Calculated properties

| Formula | Space group | Case | experiment | Functional | Remark | Result |
|---|---|---|---|---|---|---|
| CaCd2ZnO4 | Pm | - | - | DFT-PBE | - | harmonic mean of the directional hole effective masses 0.507 mₑ |
| rhombohedral gallium(III) phosphide | R-3m, No. 166 | +1% biaxial strain in the (11-20) plane, other dimensions held | unstrained GaP (F-43m): hole mass 0.6 m_e (single value) | PBE+D4 | - | harmonic mean of the directional hole effective masses 0.208 mₑ; strain energy 3.060 meV/atom; direction-averaged in-plane stress σ_ip (positive for tension) 1.964 GPa |
| cubic Hf2KLaO6 | Fm-3m, No. 225 | on the lattice of KLaTi2O6 | - | DFT-PBEsol | - | harmonic mean of the directional hole effective masses 1.126 mₑ |
| HfSiO4 | I41md | - | - | optB88-vdW | - | harmonic mean of the directional hole effective masses 1.838 mₑ |
| hexagonal silicon pyrophosphate | P6_3/m, No. 176 | +2% biaxial strain in the (0001) plane | - | DFT (LDA) | doubtful | harmonic mean of the directional hole effective masses 1.764 mₑ |
| hexagonal CsInO2 | P6_3/mmc, No. 194 | at 4 GPa | - | WC | - | harmonic mean of the directional hole effective masses 0.885 mₑ |
| monoclinic CO8Si2Ti | C2, No. 5 | - | - | DFT (r2SCAN) | - | harmonic mean of the directional hole effective masses 2.872 mₑ |
| monoclinic Mo3S4Te4W | Pm, No. 6 | +3% biaxial strain in the (001) plane, other dimensions held | - | rev-vdW-DF2 | - | harmonic mean of the directional hole effective masses 0.991 mₑ; strain energy 22.82 meV/atom; direction-averaged in-plane stress σ_ip (positive for tension) 5.401 GPa |
| monoclinic InN6Sc5 | C2/m, No. 12 | - | - | DFT-PBE | - | harmonic mean of the directional hole effective masses 0.525 mₑ |
| wurtzite magnesium telluride | - | +1.5% biaxial strain in the (0001) plane, other dimensions held | - | optB88-vdW | - | harmonic mean of the directional hole effective masses 0.458 mₑ; strain energy 3.906 meV/atom; direction-averaged in-plane stress σ_ip (positive for tension) 1.163 GPa |
| orthorhombic BaO6PbZr2 | Pmm2, No. 25 | at 2.5 GPa | - | DFT-PBE | doubtful | harmonic mean of the directional hole effective masses 1.681 mₑ |
| orthorhombic HfO8SiTi2 | Pmmm, No. 47 | - | - | DFT (r2SCAN) | - | harmonic mean of the directional hole effective masses 2.291 mₑ |
| orthorhombic lanthanum dititanate | Cmc2_1, No. 36 | +1% biaxial strain in the (001) plane | - | DFT (r2SCAN) | doubtful | harmonic mean of the directional hole effective masses 3.764 mₑ |
| monoclinic In3SSeTe | Cm, No. 8 | at 1.5 GPa | - | DFT (LDA) | doubtful: the gap is so narrow that the bands may be inverted | harmonic mean of the directional hole effective masses 0.172 mₑ |
| orthorhombic Ag2F5Li3 | Immm, No. 71 | - | - | DFT (r2SCAN) | - | harmonic mean of the directional hole effective masses 2.323 mₑ |
| rhombohedral PZT 60/40 | R3m, No. 160 | +2.4% biaxial strain in the (0001) plane | - | DFT-PBE | doubtful | harmonic mean of the directional hole effective masses 0.883 mₑ |
| hexagonal BaCl6Sr2 | P-6, No. 174 | -4.5% biaxial strain in the (0001) plane | - | DFT-PBEsol | - | harmonic mean of the directional hole effective masses 1.179 mₑ; strain energy 27.06 meV/atom; direction-averaged in-plane stress σ_ip (positive for tension) -3.910 GPa |
| tetragonal Li4N2Sr | I4_1/amd, No. 141 | -1% biaxial strain in the (001) plane | - | DFT-PBEsol | - | harmonic mean of the directional hole effective masses 4.149 mₑ; strain energy 1.418 meV/atom; direction-averaged in-plane stress σ_ip (positive for tension) -1.378 GPa |
| tetragonal scandium tantalate | I4_1md, No. 109 | - | - | DFT (r2SCAN) | - | harmonic mean of the directional hole effective masses 2.144 mₑ |
| orthorhombic InO6Pb2V | Pmm2, No. 25 | - | - | rev-vdW-DF2 | - | harmonic mean of the directional hole effective masses 0.667 mₑ |
| rhombohedral Al4As3P | R3m, No. 160 | - | - | DFT (r2SCAN) | - | harmonic mean of the directional hole effective masses 0.305 mₑ |
| rhombohedral AlIn3O6 | R3, No. 146 | - | - | LAK | - | harmonic mean of the directional hole effective masses 2.857 mₑ |
| orthorhombic LiO6RbTa2 | Pmm2, No. 25 | - | - | DFT-PBE | doubtful | harmonic mean of the directional hole effective masses 1.877 mₑ |
| hexagonal AlN2Y | P-6m2, No. 187 | - | - | LAK | doubtful | harmonic mean of the directional hole effective masses 0.305 mₑ |
| rhombohedral AlInN4Sc2 | R-3m, No. 166 | -1.2% biaxial strain in the (0001) plane | - | DFT-PBE | doubtful | harmonic mean of the directional hole effective masses 0.620 mₑ |
| In6SSe5 | - | freestanding sheet, -1% uniaxial strain along a shortest lattice vector | - | PBE+D3(BJ) | doubtful | harmonic mean of the directional hole effective masses 3.973 mₑ |
| triclinic CuMnO2 | P-1, No. 2 | at 2.5 GPa | - | LDA+U | doubtful | harmonic mean of the directional hole effective masses 2.100 mₑ |
| tetragonal yttrium orthoaluminate | I4/mcm, No. 140 | - | - | DFT-PBEsol | doubtful | harmonic mean of the directional hole effective masses 0.962 mₑ |
| matlockite-type SrFCl | P4/nmm | -1.5% uniaxial strain along [100] | - | DFT (r2SCAN) | - | harmonic mean of the directional hole effective masses 1.534 mₑ |
| In2GaAlO6 | Cm | +1% biaxial strain in the (100) plane, other dimensions held | - | DFT-PBE | doubtful | harmonic mean of the directional hole effective masses 4.808 mₑ |
| orthorhombic MoO9W2 | Cmmm, No. 65 | +1.5% uniaxial strain along [001] | - | DFT-PBE | doubtful | harmonic mean of the directional hole effective masses 1.788 mₑ |
| monoclinic silicon dioxide | C2/c, No. 15 | +1.6% biaxial strain in the (010) plane, other dimensions held | - | DFT-PBE | doubtful | harmonic mean of the directional hole effective masses 2.458 mₑ |